First-principles data

| Crystal | Symmetry | Case | Method | Remark | Result | observed |
|---|---|---|---|---|---|---|
| ordered Mg0.5Hg0.5S(010) surface | Cm, #8 | 3.8 Å film | HISS | - | ionization potential (IP) 6.88 eV | - |
| trirutile Li2GeF6(101) surface | - | 8.1 Å film | r2SCAN+rVV10 | - | surface energy per unit area 0.47 J/m² | - |
| ScCuSnS3 | P21/m | - | DFT-HSE06 | - | calculated largest eigenvalue gap in the neighborhood of the Fermi level 1.585 eV; calculated E_gap (HOMO-LUMO) 1.585 eV | - |
| ordered Hf0.25Ti0.75Se2 | P-3m1, #164 | - | optPBE-vdW | - | cell volume per atom 23.8 Å3/atom | - |
| Zn5Au2Ir(100) surface | I4/mmm, #139 | 10.0 Å film | MACE-MPA-0 (machine-learned potential) | doubtful: the cells may differ in a second way, such as a distortion that only some of them made, so their differences needn't come from the stated change | surface energy per unit area 1.03 J/m² | - |
| Fe5Ga | Cmmm | (100) surface, 5.9 Å film | DFT-r2SCAN | - | workfunction 4.72 eV | - |
| ZnSrO2(100) surface | Pna2_1, #33 | 9.4 Å film | optPBE-vdW | - | electron affinity 2.12 eV | - |
| AgYS2(100) surface | C2, #5 | 10.0 Å film | DFT-r2SCAN | - | mean nearest-neighbor separation 2.529 Å; film thickness t from the outermost nuclear positions 9.496 Å; minimum nearest-neighbour distance 2.418 Å | - |
| ordered Ga1.5Al0.5NSb | P1, #1 | - | SCAN+rVV10 | - | near-Fermi-level density of states (DOS, window half-width ≈ 0.4 eV) 0.174 states/eV per atom | - |
| Cd2SPo | I-42d, #122 | Bi_{Po} center, 1 in 8 | DFT-PBEsol | - | net spin magnetisation per cell 0.986 μ_B; highest spin magnetic moment among all atomic sites 0.233 μ_B | - |
| fluorite-type RaF2(110) surface | - | 11.2 Å film | DFT-r2SCAN | - | electron affinity 0.52 eV | - |
| ordered InP0.5Sb0.5(110) surface | Amm2, #38 | 3.6 Å film | DFT-HSE06 | doubtful: it includes the strain energy of another functional's geometry | surface energy per unit area 0.23 J/m² | - |
| Fr2SiCl6 | Fm-3m, #225 | V_{Cl}^{×} center, 36-atom cell, from the pure elements | r2SCAN+D3(BJ)-ATM | doubtful: it includes the strain energy of another functional's geometry | formation energy E_f 3.06 eV | - |
| Nb2Hf2CN2(100) surface | Imm2, #44 | 4.4 Å film | HSE03 | - | near-Fermi-level density of states (DOS, window half-width ≈ 0.2 eV) 0.303 states/eV per atom | - |
| MoDyB4 | Pbam, #55 | - | DFT-r2SCAN | - | calculated band gap 0.00 eV | - |
| ZnBeS2 | P-4m2, #115 | Te_{S} center, 1 in 16 | DFT-r2SCAN | - | calculated largest eigenvalue gap in the neighborhood of the Fermi level 2.987 eV; calculated E_gap (HOMO-LUMO) 2.987 eV | - |
| HfSc2Ge2 | P4/mbm, #127 | - | DFT-r2SCAN | - | near-Fermi-level density of states (DOS, window half-width ≈ 0.2 eV) 0.813 states/eV per atom | - |
| AuNi8 | I4/mmm, #139 | Au_{Ni}^{×} center (next to 2 Au and 10 Ni), 27-atom cell | DFT-r2SCAN | - | near-Fermi-level density of states (DOS, window half-width ≈ 0.4 eV) 1.162 states/eV per atom; spin polarization around the Fermi energy -75.19 %; net spin magnetisation per cell 17.15 μ_B; highest spin magnetic moment among all atomic sites 0.823 μ_B | - |
| Pd2Ni6PtFeMn2 | P1, #1 | - | DFT-PBEsol | - | heat of formation -0.10 eV per atom | - |
| Pt7AlGe2 | I4/mmm | - | DFT-r2SCAN | - | cell parameter a 3.985 Å; c 19.96 Å; ρ 16.11 g/cm^3; mean nearest-neighbor separation 2.563 Å; minimum nearest-neighbour distance 2.509 Å | - |
| Cu2DySi2 | I4/mmm, #139 | - | MS-PBEl | - | near-Fermi-level density of states (DOS, window half-width ≈ 0.2 eV) 0.593 states/eV per atom; spin polarization around the Fermi energy -56.89 %; highest spin magnetic moment among all atomic sites 4.618 μ_B | ordered moment = 8.3 μB (for Dy) |
| CoSnGe(110) surface | F-43m, #216 | 14.5 Å film | HSEsol | doubtful | near-Fermi-level density of states (DOS, window half-width ≈ 0.2 eV) 0.404 states/eV per atom | - |
| BaYSe2F | P4/mmm | neutral Y vacancy, 30-atom cell, from the pure elements | DFT-r2SCAN | - | formation energy E_f 9.72 eV | - |
| CoMnSe2 | P-4m2, #115 | 2D slab, 1 layer | MVS | - | calculated band gap 0.00 eV | - |
| Ga2PtMgSr | C2, #5 | Ca_{Sr} center, 1 in 5 | r2SCAN+D3(BJ)-ATM+SOC | - | near-Fermi-level density of states (DOS, window half-width ≈ 0.4 eV) 0.466 states/eV per atom | - |
| NiSrF4 | - | (010) thin film, about 7 Å thick (on the ordered crystal's own axes), with Cl for the outermost F | vdW-DF-cx | - | magnetization M 0.33 Bohr magnetons per atom | - |
| La2Sb(100) surface | P4/nmm, #129 | 9.2 Å film | DFT-HSE06 | - | near-Fermi-level density of states (DOS, window half-width ≈ 0.2 eV) 0.923 states/eV per atom | - |
| CdZn5SeTe5 | P3m1 | Sb substituting for Se, 1 in 4 | DFT-r2SCAN | - | cell parameter a 4.318 Å; c 21.45 Å; ⟨d⟩ from the doped site to its 4 NNs 2.703 Å; relative variation of the volume per atom 0.757 % | - |
| ordered Mg0.5Cd0.5S0.75Se0.25(010) surface | Cm, #8 | 6.2 Å film | r2SCAN+D3(BJ)-ATM | - | electron affinity 3.36 eV | - |
| GaNi4La2Si3 | P-4m2, #115 | - | DFT-PBEsol | - | near-Fermi-level density of states (DOS, window half-width ≈ 0.4 eV) 0.703 states/eV per atom | - |
| FeTa2K3O9 | P-3m1, #164 | V_{Ta}^{×} center, 30-atom cell | DFT-r2SCAN | doubtful | net spin magnetisation per cell 11 μ_B | - |
| BiGa2SbS4 | P2/m, #10 | - | DFT-PBEsol | - | enthalpy of mixing ΔH_mix from the R-3m end members GaBiS2 and GaSbS2 2.147 meV/atom | - |